Compound; System; Functional; Remark; ΔH_f (E_F = E_VBM + E_g/2) [eV]
6H-CSi; N at the C position, 2a position (0, 0, 0.37), optimal growth conditions for forming this defect; r2SCAN with HSE06 band edges; further charges may be stable; 0.18